formula; symmetry; system; functional; theoretical E_LUMO − E_HOMO [eV]; largest atomic spin magnetic moment [Bohr magnetons]
Al4P2AsSb; No. 82; Si_P defect (site 1 of 2), sublattice concentration 1/8; DD-RSH-CAM; 0.000; 0.173